{"compound": "CrBaS₂", "space_group": "No. 129", "system": "↑↓↑↓ spin order", "method": "r²SCAN", "maximum local spin moment [Bohr magnetons]": 3.221, "E − E(FM start) [meV per Cr atom]": 25.93}
{"compound": "UNiGa5", "space_group": "P4/mmm", "method": "GGA-PBEsol", "remark": "not the ground state; doubtful", "maximum local spin moment [Bohr magnetons]": 0.751}
{"compound": "PtNiLa₂O₆", "space_group": "No. 12", "system": "parallel spin configuration", "method": "PBEsol+U", "maximum local spin moment [Bohr magnetons]": 1.697}
{"compound": "SnCoTiLi", "space_group": "No. 216", "system": "using the LiTiRhSn cell parameters", "method": "LDA", "maximum local spin moment [Bohr magnetons]": 0.000, "ν (Hill average)": 0.250, "longitudinal acoustic velocity (polycrystalline average) [km s⁻¹]": 4.979, "transverse elastic wave velocity in the polycrystal [km s⁻¹]": 2.876, "Debye temperature ΘD from the average sound velocity [K]": 388.2}
{"compound": "CuMoO4-III", "space_group": "P-1", "system": "+2% biaxial strain in the (001) plane", "method": "vdW-DF-cx+U", "maximum local spin moment [Bohr magnetons]": 0.712}
{"compound": "C₃₆H₂₂Br₃N₁₀", "space_group": "No. 2", "method": "r²SCAN+D4", "maximum local spin moment [Bohr magnetons]": 0.109}
{"compound": "SrNiPt3S5O3", "space_group": "Cm", "method": "r²SCAN", "maximum local spin moment [Bohr magnetons]": 1.444}
{"compound": "NiCdO₂", "space_group": "No. 47", "system": "using the MgNiO₂ cell parameters", "method": "PBEsol+SOC", "maximum local spin moment [Bohr magnetons]": 1.235, "maximum absolute local orbital moment [Bohr magnetons]": 0.126}